{"formula": "extra H atom at an interstitial site near the amorphous Al2O3/amorphous InGa3Zn2O8 interface", "case": "amorphous Al2O3 layer, 0.6 Å away from interface 1, bonded to 1 oxygen atom(s) when the charge is +1 and 2 when it is -1", "xc": "HSE06", "remark": "one site in one model; a metastable level; the H stays a proton, with its electrons on the stack's own atoms; this method missed its lab check; includes rebonding", "vertical CTL (0 → -1) referenced to the VBM of a-InGa3Zn2O8 [eV]": 3.14, "E_relax after vertical transition (0 → -1) [eV]": 1.13, "vertical CTL (-1 → 0) referenced to the VBM of a-InGa3Zn2O8 [eV]": 0.85, "E_relax after vertical transition (-1 → 0) [eV]": 1.15, "configuration-coordinate difference ΔQ between the 0 and -1 charge states [amu^½ Å]": 5.8}